With DFT-r2SCAN, we obtain for germanium replacing boron in cristobalite-type boron orthophosphate (substitution level 1/5) a total magnetization of the cell of 1 Bohr magnetons and a maximum local spin moment of 0.318 Bohr magnetons.
With DFT (LDA), we obtain for an isolated sheet of rhombohedral tungsten disulphide (thickness of 3 layers) (remark: doubtful) a conduction band minimum below the vacuum level of 4.17 eV.
With DFT-HSE06, we obtain for a (100)-oriented film of WRuO₄ (film thickness ca. 10 Å, Miller indices {110} in the underlying tetragonal lattice, Se substitution at the outermost O positions) (remark: doubtful: this k-mesh is coarse for a metal) a work function Φ of 4.81 eV.
Calculations on Ga₄AlP₅ (space group Cm) with DFT-PBE yield a cell length a of 12.91 Å, a length of lattice vector b of 3.894 Å and a c of 9.534 Å.